Simulation summary

DFT-PBEsol run on Y4Zn3Al (Pmmm), Hf substituting for Y (next to 2 Al and 6 Zn), 1 in 16 finished: D(E) averaged from about 0.4 eV below to about 0.4 eV above EF = 0.777 states/eV per atom
DFT-HSE06 run on γ-molybdenum monocarbide, B_C, 1/18 substitution finished: D(E) averaged from about 0.4 eV below to about 0.4 eV above EF = 0.189 states/eV per atom
DFT-r2SCAN run on Co4PdAl5 (P4/mmm, No. 123) finished: volume = 11.9 Å³/atom
DFT-r2SCAN run on Fr2CoF6 (Fm-3m, No. 225), Cs_Fr, 12.5% Cs doping finished: M_tot per cell = 20 Bohr magnetons, maximum site-projected spin moment = 3.445 Bohr magnetons
DFT-PBEsol run on CuHg2AlS4 (I-4, No. 82), Au_Hg (site 2 of 2), 1/10 substitution (remark: doubtful) finished: M_tot per cell = 0.179 Bohr magnetons, maximum site-projected spin moment = 0.032 Bohr magnetons
optB88-vdW run on YCo2Si2 (I4/mmm), neutral Co vacancy, 25-atom cell finished: D(E) averaged from about 0.4 eV below to about 0.4 eV above EF = 0.588 states/eV per atom
HSEsol run on CaMg3Zn(010) (P21/m, No. 11), slab thickness = 8.5 Å finished: computed Eg = 0.00 eV
r2SCAN+D3(BJ)-ATM+SOC run on CaBi (P4/mmm), neutral Bi interstitial, 32-atom cell finished: D(E) averaged from about 0.4 eV below to about 0.4 eV above EF = 0.303 states/eV per atom
optB88-vdW run on CoPt3 (R-3m), (11-20) surface, 5.4 Å film (remark: doubtful: it includes the strain energy of another functional's geometry) finished: surface formation energy = 2.31 J/m2
DFT-r2SCAN run on Ti3TaAl4 (C2/m, No. 12) finished: lattice parameter a = 9.908 Å, b lattice parameter = 5.624 Å, lattice parameter c = 4.956 Å
DFT (LDA) run on La4Sn3 (I-43d, No. 220), neutral C_i, 28 atoms/cell (remark: doubtful: the average over energy may be far from the value at the Fermi level itself, and can even change the other way) finished: D(E) averaged from about 0.4 eV below to about 0.4 eV above EF = 0.632 states/eV per atom
DFT-HSE06 run on ordered Pb4SnSe2.5Te2.5 (P1, No. 1), Cl_Te (site 2 of 5), 1/10 substitution (remark: doubtful: it includes the strain energy of another functional's geometry) finished: ΔE_sub = -0.24 eV
DFT-HSE06 run on antiperovskite Cr3GaN (Pm-3m, No. 221) finished: D(E) averaged from about 0.4 eV below to about 0.4 eV above EF = 0.589 states/eV per atom
BLYP run on HfZrTi2Ni4Si4 (Cm) (remark: doubtful: it includes the strain energy of another functional's geometry) finished: alloy formation enthalpy from the Amm2 parent compounds HfTiNi2Si2 and ZrTiNi2Si2 = -0.040 meV per atom
PET-MAD-S 1.6 (machine-learned potential) run on BiSbV2O8 (I-4, No. 82) (remark: doubtful: the cell and its end members may not have kept one structure) finished: alloy formation enthalpy from the I41/a parent compounds BiVO4 and SbVO4 = 2.599 meV per atom
DFT-HSE06 run on Hf5Si3 (P63/mcm, No. 193), Zr_Hf (15-fold site), 10% Zr doping finished: D(E) averaged from about 0.4 eV below to about 0.4 eV above EF = 0.358 states/eV per atom